Computed values

Within LDA, perovskite-structured SrTiO3 ((001) film at +0.5% biaxial strain, space group Ima2) (remark: not checked against measurements; its symmetry isn't settled) is found to have a deformation energy vs. the unstressed lattice of 3.2 meV per formula unit and an average in-plane stress (tensile positive) of 1.3 GPa.
Within HSE06-D3//r²SCAN+rVV10, NEt3 adsorbed on amorphous Si3N4 with 4.3 NH2 and 4.3 NH per nm² (undissociated, 0.86 molecules/nm²) (remark: not checked against measurements; one small patch, and a learned potential made the glass; the surface is metastable, as it has a lower form) is found to have a ΔE_ads (negative means binding) of -0.73 eV.
Within r²SCAN+rVV10, a 2-atom Mo nucleus on low-cristobalite SiO2(101) covered with 4.9 NH2 per nm² (unreacted with the surface) (remark: this method missed its lab check; may include a change of the surface itself; the surface is metastable, as it has a lower form) is found to have an energy of the heaped or upright form less the flat-lying form of -0.10 eV.
interstitial H in a non-crystalline In-Ga-Zn mixed oxide (In:Ga:Zn = 2:3:1 by moles of metal) (S3 (174-atom structural model)) was studied in DD-PBE0 + transition-state theory with r²SCAN prefactors (remark: a learned potential made the glass; the activation energy is too high, to judge by measurements), where its common logarithm of the defect's diffusion coefficient in cm² s⁻¹, charge state +1, 100 °C equals -17.2, its common logarithm of the defect's diffusion coefficient in cm² s⁻¹, charge state +1, 200 °C equals -13.9, its common logarithm of the defect's diffusion coefficient in cm² s⁻¹, charge state +1, 300 °C equals -11.7 and its common logarithm of the defect's diffusion coefficient in cm² s⁻¹, charge state +1, 400 °C equals -10.2.